Computed values

r2SCAN meta-GGA predicts that Ti10ZnSb5 in I422 has a wavelength (dip in reflectance) of 470 nm and a reflectance (dip in reflectance) of 39 %.
r2SCAN meta-GGA predicts that NbCoRuZn in F-43m has a wavelength (dip in reflectance) of 520 nm and a reflectance (dip in reflectance) of 52 %.